Calculated properties

Y3Sc4N7 (R-3m), Ti substituting for Y (site 1 of 2), 1 in 9 by r²SCAN => substitution energy 0.15 eV
Cu2ZrTe3 (C2/m), Bi substituting for Te (next to 2 Cu and 2 Zr), 1 in 12 by GGA-PBEsol (remark: doubtful: it relaxed to a cell whose proportions differ from the given one's by over 8%) => substitution energy 1.46 eV
L12 TaCo3 (Pm-3m, No. 221), Sb on the Ta site, site fraction 1/8 by HSE => substitution energy 1.16 eV
H3Sn2PCO3Cl2 (P-1, No. 2), N on the C site, site fraction 1/4 by vdW-DF (remark: doubtful: it includes the strain energy of another functional's geometry) => substitution energy 1.04 eV
Hg2Zn5Se2Te5 (P1, No. 1), Ga on the Hg site (next to 4 Te), site fraction 1/4 by r²SCAN => substitution energy 0.38 eV
Y2C3N6 (C2/m, No. 12), Ge on the C site (site 1 of 2), site fraction 1/9 by LDA (remark: doubtful: it includes the strain energy of another functional's geometry) => substitution energy 2.42 eV
delafossite AgInO2, Li on the Ag site, site fraction 1/7 by HSE => substitution energy -2.28 eV
Cu2ZnSnS4 (P-42c), In substituting for Sn, 1 in 4 by optB88-vdW (remark: doubtful: it includes the strain energy of another functional's geometry) => substitution energy -0.29 eV
InGaS3 (P6_1, No. 169), Pb on the In site, site fraction 1/6 by r²SCAN => substitution energy 1.55 eV
CdSnZnO3 (P21/m), Cu substituting for Zn, 1 in 4 by OFR2 (remark: doubtful: it includes the strain energy of another functional's geometry) => substitution energy 1.68 eV
MgZrAu6 (C2/m, No. 12), Hf on the Zr site, site fraction 1/4 by PET-OMat-S (machine-learned potential) => substitution energy 0.11 eV
Pt2PdGe (Fmmm), Si substituting for Ge, 1 in 8 by r²SCAN => substitution energy -0.61 eV
chalcopyrite ZnSnSb2, Pb on the Zn site, site fraction 1/10 by HSE (remark: doubtful) => substitution energy 1.43 eV
wurtzite-stannite Cu2HgSiS4, Mn on the Hg site, site fraction 1/4 by MACE-MPA-0 (machine-learned potential) => substitution energy -0.97 eV
ordered Cs0.5Rb1.5ZnSn (Pm, No. 6), Li on the Zn site, site fraction 1/8 by r²SCAN => substitution energy 0.28 eV
Chevrel-phase Mo3Se4, Cd on the Mo site, site fraction 1/12 by HSE (remark: doubtful: the cell isn't fully relaxed) => substitution energy 1.55 eV
ordered Cd0.25Zn0.75S0.5Te0.5 (P-4m2, No. 115), Cl on the S site, site fraction 1/8 by HSE (remark: doubtful: it includes the strain energy of another functional's geometry) => substitution energy 1.50 eV
Be2Zn5S4Se3 (R3m, No. 160), Sb on the Se site (site 1 of 3), site fraction 1/9 by GGA-PBEsol => substitution energy 2.75 eV
ordered Cd0.5Zn0.5Te (C2, No. 5), In on the Cd site (site 2 of 3), site fraction 1/9 by HSE (remark: doubtful) => substitution energy 1.32 eV
MoCrC2 (P-3m1, No. 164), Mn on the Cr site (site 1 of 2), site fraction 1/8 by GGA-PBEsol => substitution energy 0.11 eV
MgW2O6 (Pmn2_1, No. 31), Sr on the Mg site, site fraction 1/4 by OFR2 (remark: doubtful: it includes the strain energy of another functional's geometry) => substitution energy -1.43 eV
CoPtNi2Al2 (P4mm, No. 99), Cu on the Co site, site fraction 1/4 by GGA-PBEsol => substitution energy 0.05 eV
MgPd7As2Te2 (I4/mmm, No. 139), Si on the As site, site fraction 1/4 by optB88-vdW (remark: doubtful: it includes the strain energy of another functional's geometry) => substitution energy -0.09 eV
Ti3Ta2NbRu6 (P4mm), W substituting for Ta (site 2 of 2), 1 in 4 by SCAN (remark: doubtful: it includes the strain energy of another functional's geometry) => substitution energy 1.49 eV
ordered GaP0.75As0.25 (R3m, No. 160), Cd on the Ga site (site 6 of 8), site fraction 1/24 by r2SCAN+rVV10 => substitution energy 1.59 eV
Ba2CdSe3 (Pnma, No. 62), Bi on the Cd site, site fraction 1/8 by PET-MAD-S 1.6+D3(BJ) (machine-learned potential) => substitution energy 2.10 eV
Sn3SeTe2 (P-3m1), Sb substituting for Se, 1 in 4 by LDA (remark: doubtful: it includes the strain energy of another functional's geometry) => substitution energy 0.92 eV
In3Ga4P3As4 (Cm, No. 8), Si on the P site (site 2 of 3), site fraction 1/9 by SG4 (remark: doubtful) => substitution energy 1.55 eV
Sr2ZnO3 (C2/c), Al substituting for Zn, 1 in 4 by BEEF-vdW (remark: doubtful: it includes the strain energy of another functional's geometry) => substitution energy -1.99 eV
InNbO4 (C2/m, No. 12), Lu on the In site, site fraction 1/6 by GGA-PBEsol => substitution energy -5.06 eV
Y3Sb2Se (P-3m1, No. 164), I on the Se site, site fraction 1/4 by r2SCAN+SOC (remark: doubtful: it includes the strain energy of another functional's geometry) => substitution energy 2.32 eV
ordered AlAs0.125Sb0.875 (P3m1, No. 156), Sn on the Sb site (site 2 of 7), site fraction 1/21 by HSE (remark: doubtful: it includes the strain energy of another functional's geometry) => substitution energy 1.49 eV